First-principles data

r2SCAN+rVV10 predicts that amorphous 71.8HfO2-21.8Y2O3-6.4Ta2O5 (mol%) (remark: a learned potential made the glass; this method failed its lab check; its conductivities tend to be low) has an Allen-Feldman thermal conductivity at 600 K of 0.973 W/(m·K). r2SCAN+rVV10 gives amorphous 72.6SiO2-24.2Al2O3-3.2B2O3 (mol%) (remark: a learned potential made the glass; this method failed its lab check; its conductivities tend to be low) an Allen-Feldman thermal conductivity at 600 K of 1.13 W/(m·K). r2SCAN+rVV10 gives amorphous 42.9Al2O3-48.6MgO-8.6ZrO2 (mol%) (remark: a learned potential made the glass; this method failed its lab check; its conductivities tend to be low) an Allen-Feldman thermal conductivity at 100 K of 0.570 W/(m·K), an Allen-Feldman thermal conductivity at 150 K of 0.892 W/(m·K), an Allen-Feldman thermal conductivity at 200 K of 1.13 W/(m·K), an Allen-Feldman thermal conductivity at 250 K of 1.30 W/(m·K), an Allen-Feldman thermal conductivity at 400 K of 1.58 W/(m·K) and an Allen-Feldman thermal conductivity at 500 K of 1.67 W/(m·K). r2SCAN+rVV10 predicts that amorphous Ge33Te45Se22 (remark: a learned potential made the glass; this method failed its lab check; its conductivities tend to be low) has an Allen-Feldman thermal conductivity at 100 K of 0.127 W/(m·K), an Allen-Feldman thermal conductivity at 150 K of 0.132 W/(m·K), an Allen-Feldman thermal conductivity at 200 K of 0.134 W/(m·K), an Allen-Feldman thermal conductivity at 250 K of 0.135 W/(m·K), an Allen-Feldman thermal conductivity at 400 K of 0.137 W/(m·K) and an Allen-Feldman thermal conductivity at 500 K of 0.137 W/(m·K). r2SCAN+rVV10 gives amorphous 92TiO2-8HfO2 (mol%) (remark: a learned potential made the glass; this method failed its lab check; its conductivities tend to be low) an Allen-Feldman thermal conductivity at 600 K of 1.39 W/(m·K). r2SCAN+rVV10 predicts that amorphous Zr66Ti34 oxide (remark: a learned potential made the glass; this method failed its lab check; its conductivities tend to be low) has an Allen-Feldman thermal conductivity at 600 K of 1.25 W/(m·K). r2SCAN+rVV10 gives amorphous Ge50Se25Te25 (remark: a learned potential made the glass; this method failed its lab check; its conductivities tend to be low) an Allen-Feldman thermal conductivity at 600 K of 0.183 W/(m·K). r2SCAN+rVV10 predicts that amorphous 39.9Al2O3-35SiO2-25.2MgO (mol%) (remark: a learned potential made the glass; this method failed its lab check; its conductivities tend to be low) has an Allen-Feldman thermal conductivity at 600 K of 1.56 W/(m·K). r2SCAN+rVV10 gives amorphous 79Al2O3-11.4Lu2O3-9.5SiO2 (mol%) (remark: a learned potential made the glass; this method failed its lab check; its conductivities tend to be low) an Allen-Feldman thermal conductivity at 600 K of 1.46 W/(m·K). r2SCAN+rVV10 gives amorphous Hf0.79La0.21O1.703N0.128 (remark: a learned potential made the glass; this method failed its lab check; its conductivities tend to be low) an Allen-Feldman thermal conductivity at 600 K of 0.879 W/(m·K). r2SCAN+rVV10 gives amorphous 55ZnO-45SnO2 (mol%) (remark: a learned potential made the glass; this method failed its lab check; its conductivities tend to be low) an Allen-Feldman thermal conductivity at 600 K of 0.921 W/(m·K). r2SCAN+rVV10 predicts that amorphous 90.3SiO2-7.2TiO2-2.6Al2O3 (mol%) (remark: a learned potential made the glass; this method failed its lab check; its conductivities tend to be low) has an Allen-Feldman thermal conductivity at 600 K of 1.12 W/(m·K). r2SCAN+rVV10 gives amorphous 80ZnO-20SnO2 (mol%) (remark: a learned potential made the glass; this method failed its lab check; its conductivities tend to be low) an Allen-Feldman thermal conductivity at 600 K of 0.871 W/(m·K). r2SCAN+rVV10 predicts that amorphous Ge30Te43Se27 (remark: a learned potential made the glass; this method failed its lab check; its conductivities tend to be low) has an Allen-Feldman thermal conductivity at 100 K of 0.122 W/(m·K), an Allen-Feldman thermal conductivity at 150 K of 0.127 W/(m·K), an Allen-Feldman thermal conductivity at 200 K of 0.129 W/(m·K), an Allen-Feldman thermal conductivity at 250 K of 0.130 W/(m·K), an Allen-Feldman thermal conductivity at 400 K of 0.131 W/(m·K) and an Allen-Feldman thermal conductivity at 500 K of 0.131 W/(m·K). r2SCAN+rVV10 predicts that amorphous 55.4ZrO2-31.6HfO2-13Ta2O5 (mol%) (remark: a learned potential made the glass; this method failed its lab check; its conductivities tend to be low) has an Allen-Feldman thermal conductivity at 600 K of 1.03 W/(m·K). r2SCAN+rVV10 gives amorphous Ge44Ag21Te35 (remark: a learned potential made the glass; this method failed its lab check; its conductivities tend to be low) an Allen-Feldman thermal conductivity at 100 K of 0.179 W/(m·K), an Allen-Feldman thermal conductivity at 150 K of 0.189 W/(m·K), an Allen-Feldman thermal conductivity at 200 K of 0.193 W/(m·K), an Allen-Feldman thermal conductivity at 250 K of 0.195 W/(m·K), an Allen-Feldman thermal conductivity at 400 K of 0.197 W/(m·K) and an Allen-Feldman thermal conductivity at 500 K of 0.197 W/(m·K).